DFT results

r²SCAN+rVV10 predicts that Cs2SeI2Br4 (space group I4/mmm) has a Se–Br nearest-neighbor distance of 2.59 Å, a distance between nearest iodine atoms of 2.92 Å and a Cs–Br nearest-neighbor distance of 3.79 Å.
r²SCAN+rVV10 gives B1 HoTe a Ho–Te nearest-neighbor distance of 3.04 Å.